Calculated properties

Crystal; System; Theory; Remark; Stable charge across the gap of 4H-SiC [e]
O-site vacancy near the SiO₂ (nitrided)/SiC (4H, polar faces) interface; C-face 4H-SiC(0001̄) with nitrided SiO₂, site bonded to 2 Si in the amorphous SiO₂, 3.4 Å from interface 2; hybrid DFT (HSE06); "one site in one model; shallow levels aren't counted"; 0.00